Computed values

compound & symmetry & functional & bulk modulus [GPa] \\
\hline
Tl6Cd2Br3Cl7 & Cm & r²SCAN+rVV10 & 21 \\